We ran GGA-PBEsol on Ga2S2Te [I41md] (at 2 GPa) and found that its change in volume is -6.257 %.

When WMo3Se5Te3 [P3m1] (at a pressure of 4 GPa) is calculated with rev-vdW-DF2, the change in volume is -6.847 %.

We ran GGA-PBE on TlGaBi2 [P4/mmm] (at a pressure of 1.5 GPa) and found that its change in volume is -3.550 %.

When yttrium niobate [P-4m2] (at a pressure of 2 GPa) is calculated with GGA-PBEsol, the change in volume is -1.105 %.

We ran PBE+D3(BJ) on WReSe4 [P-6m2] (at 1 GPa) and found that its change in volume is -2.250 %.

We ran GGA-PBE on GaAlAsSb [R3m] (at a pressure of 1 GPa) and found that its change in volume is -1.719 %.

When WCrO6 [P4/mmm] (at a pressure of 3 GPa) is calculated with GGA-PBEsol, the change in volume is -1.292 %.

When NbRu [P4/mmm] (at 15 GPa) is calculated with GGA-PBEsol, the change in volume is -5.133 %.

When NaLaHf2O6 [P4/mmm] (at a pressure of 3 GPa) is calculated with GGA-PBE, the change in volume is -1.709 %.

We ran GGA-PBE on HfWO5 [I4mm] (at a pressure of 4.5 GPa) and found that its change in volume is -3.480 %.

When GeSiCSn [P3m1] (at 1 GPa) is calculated with rev-vdW-DF2, the change in volume is -1.520 %.

When In2GaAlS6 [P-6m2] (at 1.5 GPa) is calculated with GGA-PBE, the change in volume is -1.913 %.